Calculated properties

TiGeC2 (P3m1) by SevenNet-l3i5 (machine-learned potential) → ΔH_f 0.13 eV/atom
ordered InTe0.5Se0.5 (P-6m2) by r2SCAN+D3(BJ) → ΔH_f -0.54 eV/atom
Sn2GeSi (P21/m) by GGA-PBEsol → ΔH_f 0.07 eV/atom
ordered Ga0.75Al0.25N (Amm2) by GGA-PBE (remark: doubtful: it includes the strain energy of another functional's geometry) → ΔH_f -0.71 eV/atom
SnGeS2Te2 (Pm) by optB88-vdW → ΔH_f -0.19 eV/atom
H4InNF4 (I4/mcm) by PET-MAD-S 1.6+D3(BJ) (machine-learned potential) → ΔH_f -1.67 eV/atom
Co2Pt3Si10 (I4/mmm) by r²SCAN → ΔH_f -0.44 eV/atom
BiMg2Br (R-3m) by MACE-MPA-0 (machine-learned potential) → ΔH_f -0.58 eV/atom
Ga3PNSb (Imm2) by GGA-PBE → ΔH_f -0.03 eV/atom
InPtLi2 (F-43m) by r²SCAN → ΔH_f -0.63 eV/atom
Nb2Zr7 (P-6m2) by r²SCAN (remark: doubtful: it includes the strain energy of another functional's geometry) → ΔH_f 0.07 eV/atom
ReSnS2Se2 (P3m1) by DFT-LDA (remark: doubtful: it includes the strain energy of another functional's geometry) → ΔH_f -0.16 eV/atom